tetragonal CsRb2TaO8 (space group I-42m, tetragonal)
functional: MACE-MPA-0 (machine-learned potential)
bulk modulus: 39 GPa

chalcopyrite CuInSe2 (space group I-42d), Te substituting for Se, 1 in 16
functional: DFT (PBEsol)
lattice constant a: 5.800 Å
lattice constant c: 11.63 Å
mean distance from the doped site to its 4 nearest neighbours: 2.651 Å
change in volume per atom: 1.226 %

WSi2, (0001) surface slab, thickness ≈ 9 Å, Ta substituted for the outermost W
functional: DFT (PBEsol)
mean distance to the nearest neighbour: 2.535 Å
height between the outermost atoms: 6.718 Å
distance from a replaced site to the nearest atom of the rest of the film: 2.512 Å

W4TeSe7, 2D slab
functional: DFT (PBEsol)
mean distance to the nearest neighbour: 2.541 Å
height between the outermost atoms: 3.573 Å
lattice constant a: 6.595 Å
mean distance from Te to its 3 nearest neighbours: 2.704 Å
mean distance from Se to its 3 nearest neighbours: 2.527 Å

B2CTe, 2D slab
functional: revPBE
remark: doubtful
work function: 2.6 eV

tetragonal Ba2CuO2Te (space group P4/mmm, tetragonal)
functional: DFT (PBE)
lattice constant a: 4.149 Å
lattice constant c: 8.005 Å

(0001) A-La2O3 surface, 12.4 Å slab
functional: r2SCAN+D3(BJ)-ATM
electron affinity: 1.3 eV
lab value: La2O3 (P-3m1): electron affinity 1.9 eV

(0001) D019 Fe3Ge surface (space group P63/mmc, hexagonal), 8.3 Å slab
functional: PW91
density of states within about 0.2 eV of the Fermi level: 0.737 states/eV per atom
spin polarisation near the Fermi level: -18.34 %
largest spin moment on one atom: 2.280 μB

hexagonal LiBaPdH3 (space group P63/mmc, hexagonal)
functional: HSE06@PBE
theoretical band gap: 2.3 eV

Fe (space group I4/mmm), neutral C interstitial, 32-atom cell
functional: DFT (PBE)
largest shift of a host atom: 0.143 Å

WMoN (space group R3m), (11-20) surface, 7.2 Å film
functional: DFT (PBEsol)
work function: 4.3 eV

(0001) hexagonal Lu2O3 surface, 5.7 Å slab
functional: DFT (PBE)
remark: doubtful: it includes the strain energy of another functional's geometry
surface energy: 0.6 J/m²

PbHfS3 (space group Pnma)
functional: DFT (PBE)
theoretical band gap: 1.5 eV

(11-20) trigonal CoPtNi surface (space group P3m1, trigonal), 6.6 Å slab
functional: DFT (r2SCAN)
work function: 4.7 eV

rhombohedral Ga4PAs3 (space group R3m, rhombohedral), neutral vacant phosphorus site (Va_P), biaxially strained by -0.5% in the (0001) plane ({111} in cubic notation), cell of 32 atoms
functional: DFT (PBE)
mean outward shift of the defect site's first shell of neighbours: -0.088 Å
largest shift of a host atom: 0.462 Å

(010) orthorhombic Au2O3 surface (space group Fdd2, orthorhombic), 6.4 Å slab
functional: SevenNet-l3i5 (machine-learned potential)
surface energy: 0.9 J/m²

Cd2STe (space group R3m), neutral Cd vacancy (next to 1 S and 3 Te), 28-atom cell
functional: DFT (PBEsol)
mean outward shift of the defect site's first shell of neighbours: -0.372 Å
largest shift of a host atom: 0.458 Å

trigonal PdSe (space group P-3m1, trigonal), neutral vacant palladium site (Va_Pd), 36 atoms/cell
functional: DFT (PBEsol)
mean outward shift of the defect site's first shell of neighbours: -0.044 Å
largest shift of a host atom: 0.113 Å

monoclinic Sc2In2AlN5 (space group C2/m, monoclinic)
functional: PET-OMat-S (machine-learned potential)
volume: 12 Å³ per atom

monoclinic W2HfMoS4Se4 (space group Pm, monoclinic), 2D slab, 1-layer slab
functional: r2SCAN+rVV10
remark: doubtful
work function: 5.8 eV

Pb2SnO3 (space group P21/m), sheet, 2 layers
functional: rev-vdW-DF2
mean distance to the nearest neighbour: 2.256 Å
height between the outermost atoms: 7.616 Å
mean spacing of the layers: 5.093 Å

In2GaB3N6 (space group P-6)
functional: r2SCAN+rVV10
remark: doubtful: it includes the strain energy of another functional's geometry
energy of mixing from InB2N3 and InGa2N3 in the P63/mcm structure: 105.9 meV/atom

α-quartz GeO2 (space group P3221), (0001) surface, 9.4 Å film
functional: HSE06@PBE
theoretical band gap: 4.9 eV
lab value: bulk GeO2 (hexagonal, quartz type, P3121): band gap 6.6 eV

trigonal HfZrTiN3 (space group P3m1, trigonal), neutral zirconium antisite on the titanium site (Zr_Ti), referenced to the elemental phases, 24 atoms per supercell, biaxial ε∥ = +1.5% in (0001)
functional: DFT (LDA)
remark: doubtful: it includes the strain energy of another functional's geometry
formation energy: -0.2 eV